Tb11Pd4In9 in Cmmm by r²SCAN → nearest neighbours (Tb–Pd) 2.84 Å, nearest neighbours (Pd–In) 3.02 Å, nearest neighbours (In–In) 3.04 Å, nearest neighbours (Tb–In) 3.20 Å
MgMn2Fe2(PO4)4 in #1 by r2SCAN+U → nearest neighbours (P–O) 1.50 Å, nearest neighbours (Fe–O) 1.89 Å, nearest neighbours (Mn–O) 1.90 Å, nearest neighbours (Mg–O) 2.07 Å
Nb5VSn2 in #115 by r²SCAN → nearest neighbours (Nb–Nb) 2.60 Å, nearest neighbours (Nb–V) 2.65 Å, nearest neighbours (V–Sn) 2.92 Å
CaMg4Ag5 in P4/mmm by r²SCAN → nearest neighbours (Mg–Ag) 2.84 Å, nearest neighbours (Ca–Ag) 3.18 Å
Mo2IrB2 in #58 by r²SCAN → nearest neighbours (B–B) 1.86 Å, nearest neighbours (Ir–B) 2.15 Å, nearest neighbours (Mo–B) 2.32 Å
TiPt3Al2 in #164 by r²SCAN → nearest neighbours (Pt–Al) 2.49 Å, nearest neighbours (Ti–Pt) 2.64 Å
PbNi(SeO3)2 in Cmc21 by r2SCAN+U → nearest neighbours (Se–O) 1.70 Å, nearest neighbours (Ni–O) 2.04 Å, nearest neighbours (Pb–O) 2.55 Å
AcRhPO in P4/nmm by r²SCAN → nearest neighbours (Rh–P) 2.36 Å, nearest neighbours (Ac–O) 2.45 Å
HfNb2Ru5B2 in #65 by r²SCAN → nearest neighbours (Ru–B) 2.19 Å, nearest neighbours (Nb–Ru) 2.64 Å, nearest neighbours (Nb–B) 2.69 Å, nearest neighbours (Hf–B) 2.70 Å
V8Ni in #139 by r²SCAN → nearest neighbours (V–V) 2.54 Å, nearest neighbours (V–Ni) 2.56 Å
Tl2MnHf2S6 in #12 by r²SCAN → nearest neighbours (Hf–S) 2.55 Å, nearest neighbours (Mn–S) 2.59 Å, nearest neighbours (Tl–S) 3.18 Å
La4ScIn3 in #139 by r²SCAN → nearest neighbours (La–In) 3.43 Å, nearest neighbours (La–Sc) 3.52 Å
La3CoWO6S3 in #176 by r²SCAN → nearest neighbours (W–O) 1.93 Å, nearest neighbours (Co–S) 2.29 Å, nearest neighbours (La–O) 2.45 Å
ZrCoRhIn in F-43m by r²SCAN → nearest neighbours (Co–In) 2.77 Å, nearest neighbours (Zr–Co) 2.77 Å, nearest neighbours (Zr–Rh) 2.77 Å
Cs2TaSeBr5 in #107 by r2SCAN+rVV10 → nearest neighbours (Ta–Se) 2.33 Å, nearest neighbours (Ta–Br) 2.57 Å, nearest neighbours (Cs–Se) 3.74 Å
YIrPdSi2 in I-4m2 by r²SCAN → nearest neighbours (Si–Si) 2.37 Å, nearest neighbours (Ir–Si) 2.42 Å, nearest neighbours (Pd–Si) 2.42 Å, nearest neighbours (Y–Si) 3.12 Å
C5H3NOS in #14 by r2SCAN+rVV10 → nearest neighbours (H–O) 0.99 Å, nearest neighbours (C–H) 1.08 Å, nearest neighbours (C–N) 1.16 Å, nearest neighbours (C–O) 1.34 Å, nearest neighbours (C–C) 1.38 Å, nearest neighbours (C–S) 1.70 Å
CaIn2F6 in #15 by r²SCAN → nearest neighbours (In–F) 2.11 Å, nearest neighbours (Ca–F) 2.25 Å
Cd(SO2)2(AsF6)2 in Fdd2 by r²SCAN → nearest neighbours (S–O) 1.44 Å, nearest neighbours (As–F) 1.71 Å, nearest neighbours (Cd–F) 2.28 Å
Ba2AuSn2 in #12 by r²SCAN → nearest neighbours (Au–Sn) 2.82 Å, nearest neighbours (Ba–Au) 3.46 Å, nearest neighbours (Ba–Sn) 3.49 Å
AuSbSe in #7 by r2SCAN+rVV10 → nearest neighbours (Au–Se) 2.57 Å, nearest neighbours (Sb–Se) 2.60 Å
Na2Co2F7 in C2/m by r2SCAN+U → nearest neighbours (Co–F) 1.91 Å, nearest neighbours (Na–F) 2.20 Å
Y8NiAg2 in #8 by r²SCAN → nearest neighbours (Y–Ni) 2.58 Å, nearest neighbours (Y–Ag) 2.95 Å
Na3HfF8 in #63 by r²SCAN → nearest neighbours (F–F) 1.99 Å, nearest neighbours (Hf–F) 1.99 Å, nearest neighbours (Na–F) 2.20 Å